DFT (r2SCAN) run on Ti3In in Pm-3m, no. 221 finished: E_f = -0.19 eV per atom